Formula; Symmetry; Case; Theory; Remark; VBM depth below vacuum [eV]
monoclinic Bi₅SbS₃Te₆; No. 8; 2D sheet, number of layers: 2; rVV10; doubtful; 4.94
Tl2CrF6; P-3m1; (10-11) surface, 10.4 Å film; r2SCAN+rVV10; -; 7.13
monoclinic ordered MoS₀.₅Te₁.₅; No. 12; 2D sheet, number of layers: 3; HSE06; doubtful; 5.21
tetragonal Ag₂HgGeSe₄; No. 121; (100) face, 5.9 Å thick film; r2SCAN+D3(BJ); -; 5.89
In2GaAl2As5; Imm2; (010) surface, 8.3 Å film; LDA; -; 5.19
MoSeTe; Imm2; sheet, 2 layers; r2SCAN+rVV10; -; 5.16
orthorhombic Rb₂MgHF₃; No. 71; (100) face, 6.1 Å thick film; LDA; -; 4.81
trigonal CaMg₂S₃; No. 164; (10-10) face, 9.8 Å thick film; PBEsol; -; 4.27
monoclinic ordered Hf₀.₅Zr₀.₅SSe; No. 8; 2D sheet, 1 layer thick; rVV10; -; 5.98
monoclinic Sn₂WMo₂S₁₀; No. 8; 2D sheet, number of layers: 2; r2SCAN+D3(BJ); -; 5.91
trigonal Cd₂ZnSe₃; No. 156; (11-20) face, 4.2 Å thick film; HISS; -; 6.66
tetragonal MgGa₂SiN₄; No. 121; (100) face, 6.8 Å thick film; r2SCAN; -; 6.01
orthorhombic Ca₂SiS₄; No. 70; (010) face, 11.9 Å thick film; HSE03; -; 6.50
rhombohedral ordered Cd₀.₂₅Hg₀.₇₅S₀.₅Te₀.₅; No. 160; (11-20) face, 6.6 Å thick film; LDA; -; 5.46
ordered BiSbS₁.₅Te₁.₅; -; neutral sulfur-site vacancy (next to 1 Bi and 2 Sb) in a sheet, 20-atom simulation cell; PBEsol; doubtful; 4.76
monoclinic ordered Hg₀.₅Zn₀.₅S₀.₂₅Te₀.₇₅; No. 8; (010) face, 8.7 Å thick film; HSE12; -; 5.98
orthorhombic GaAl₃BAs₅; No. 44; (010) face, 7.7 Å thick film; HSE06; -; 5.40
rhombohedral ordered Hf₀.₅Ti₀.₅NiSi; No. 160; (11-20) face, 4.0 Å thick film; GAM; -; 3.99
hexagonal ordered Ba₀.₅Sr₀.₅O; No. 187; (11-20) face, 9.1 Å thick film; PBEsol; -; 2.17
Li₂TlCl₃; -; (010)-oriented slab, thickness t ≈ 8 Å (ordered-cell indices); PBEsol; -; 6.15
LuSbI6; C2; sheet, 1 layer; HISS; -; 6.95
tetragonal Pb₃SnSe₄; No. 123; (110) face, 15.1 Å thick film; SCAN+rVV10; -; 4.33
monoclinic KFeAgF₆; No. 5; (100) face, 11.8 Å thick film; HSE12; -; 9.34
orthorhombic Ag₂SnSTe₂; No. 36; (100) face, 19.9 Å thick film; TASK; -; 5.06
Cd2SnSiP4; I-4; (100) surface, 8.6 Å film; MS1; -; 5.18
monoclinic ScBiS₃; No. 11; (100) face, 12.2 Å thick film; r2SCAN; -; 6.84
KAg3Te2; C2/m; (110) surface, 4.3 Å film; PBEsol; -; 4.59
orthorhombic AlB₂PAs₂; No. 44; (100) face, 5.3 Å thick film; HSE06; -; 5.74
monoclinic GaAl₂P₂Sb; No. 8; (010) face, 4.0 Å thick film; r2SCAN; -; 5.81
Pb5SSe2Te2; I4mm; (110) surface, 8.8 Å film; GAM; -; 4.46
monoclinic Hf₃Pt₂Se₁₀; No. 12; 2D sheet, number of layers: 2; r2SCAN+D3(BJ); -; 5.62
tetragonal AgPbSeF; No. 129; (100) face, 12.3 Å thick film; PBEsol; -; 4.74